Calculated properties

Crystal  Space group  Case  Method  Remark  ΔE_sub [eV]
NiBi2  Pa-3  As substituting for Bi, 1 in 16  PBEsol  -  -0.10
GeLa4PTe2  P2/m  bromine-for-phosphorus substitution, sublattice concentration 1/4  HSE06  -  0.40
Ru3Sn7  Im-3m  Zn substituting for Sn (7-fold site), 1 in 28  rev-vdW-DF2  doubtful: it includes the strain energy of another functional's geometry  1.08
Ba2CuPtSb2  P-6m2  germanium-for-antimony substitution (next to 3 Pt), sublattice concentration 1/8  r²SCAN+rVV10+SOC  -  0.68
LaY2In9  P4/mmm  Pb substituting for In (site 3 of 4), 1 in 18  r²SCAN+SOC  doubtful: it includes the strain energy of another functional's geometry  0.29
Fe4MnSc  F-43m  ruthenium-for-iron substitution, sublattice concentration 1/16  r²SCAN+rVV10  -  -0.55
Hf2PtS6  P-3m1  arsenic-for-sulfur substitution (site 3 of 3), sublattice concentration 1/24  optB86b-vdW  doubtful: it includes the strain energy of another functional's geometry  2.86
NbVMo6  P4/mmm  W substituting for Mo (site 2 of 3), 1 in 24  MACE-MPA-0 (machine-learned potential)  -  -0.05